Calculated properties

Formula & Symmetry & Case & Functional & Remark & Result \\
\hline
Ga5PAs4 & Imm2 & (100) facet, 7.9 Å film & PBEsol+D3(BJ) & - & E_vac − E_VBM 5.01 eV \\
Ti6CoGa2 & P-62m & - & r²SCAN & - & lattice parameter along the a axis 7.296 angstrom; unit cell dimension c 3.085 angstrom \\
Sn2Si2CGe3 & Cmm2 & neutral point defect V_Ge (next to 3 Si and 1 Sn), 32-atom cell, from the pure elements & optPBE-vdW & doubtful: it includes the strain energy of another functional's geometry & ΔE_f 2.19 eV \\
kesterite-type Cu2ZnSnSe4 & - & point defect Ni_Cu (site 1 of 2), 1 in 8 & r2SCAN+rVV10 & - & theoretical energy of the lowest unoccupied state relative to the highest occupied state 0.000 eV \\